First-principles data

According to r²SCAN, a regular Zn-O bond near the boundary between an amorphous SiO2 layer and its amorphous InGaZnO4 underlayer (model 2) (0.1 Å into the amorphous SiO2 from interface 1, total charge 0, reaction: Zn-O + H2 → Zn-H + H-O) (remark: one path at one site in one model; may include a change elsewhere in the stack; not checked against measurements) has an energy of the reaction-path starting point relative to the neutral site and H2 at infinite separation of 0.15 eV, a transition-state energy, E_TS, with the bare neutral site and H2 in the gas phase as the energy zero of 1.61 eV and a final-state energy relative to the isolated neutral site and gas-phase H2 of 0.32 eV.